Calculated properties

Compound	Case	Functional	Result
gas-phase TS for protolytic formation of In(CH3CH2O)(CH3)2 from In(CH3)3 and CH3CH2OH with release of CH4	S = 0 pathway	ωB97X-D3(BJ)	r(In–C) for the bond being broken 2.42 Å; breaking-bond In-C MBO 0.53; r(H–O) for the bond being broken 1.22 Å; breaking-bond H-O MBO 0.45; d(In–O) of the forming bond 2.21 Å; Mayer bond order between the bond-forming In and O atoms 0.41
protonolysis reaction In(CH3)2(NH2)(g) + NH3(g) → In(CH3)(NH2)2(g) + CH4(g)	-	ωB97X-D3(BJ)	first reactant's reacting In–C bond length 2.14 Å; BO_Mayer(In–C) of the reacting bond in reactant 1 1.05; Hirshfeld charge of In in the first reactant 0.61 e; separation between the H and N atoms of the second reactant's reacting bond 1.01 Å; second-reactant Mayer bond order for the H–N bond that undergoes reaction 1.00